ordered Hf0.5Ti0.5N [I41/amd, No. 141], (001)-oriented surface; r2SCAN; surface energy: 1.53 J/m2
TaTiSbO6 [C2, No. 5], (11-1)-oriented surface; r2SCAN; surface energy: 0.95 J/m2
alpha-MoHg2O4, (22-1)-oriented surface; r2SCAN; surface energy: 0.26 J/m2
ordered Mg0.5Cd0.5I2 [I-4, No. 82], (112)-oriented surface; r2SCAN+rVV10; surface energy: 0.24 J/m2
LiLuAl4C4 [P-3m1], (0001) surface; r2SCAN; surface energy: 0.61 J/m2
Tl2TiTa2WO11 [C2/c], (001) surface; r2SCAN; surface energy: 0.57 J/m2
Mg23Sr6Na [Fm-3m, No. 225], (210)-oriented surface; r2SCAN; surface energy: 0.64 J/m2
Cd3PbNa2O6 [P3112, No. 151], (11-23)-oriented surface; r2SCAN (remark: may be polar); surface energy: 0.81 J/m2
Sr3BaOTe3 [P4/nmm, No. 129], (001)-oriented surface; r2SCAN; surface energy: 0.17 J/m2
KZnInAs2 [Pnma], (001) surface; r2SCAN+rVV10; surface energy: 0.59 J/m2
Nb9Zr [P4/m, No. 83], (312)-oriented surface; r2SCAN; surface energy: 2.38 J/m2
Hg3FeS4 [Pmm2], (110) surface; r2SCAN; surface energy: 0.30 J/m2
tetragonal Y2Ge2O7, (101)-oriented surface; r2SCAN+rVV10 (remark: perhaps lowered by a distortion); surface energy: 1.39 J/m2
Hg2Pt [P4/mmm, No. 123], (100)-oriented surface, another cut; PBEsol; surface energy: 0.74 J/m2
BaLi2SiSe4 [I-42m, No. 121], (211)-oriented surface; r2SCAN+rVV10; surface energy: 0.59 J/m2
Nb3O7F [Pmmn, No. 59], (110)-oriented surface; r2SCAN; surface energy: 0.72 J/m2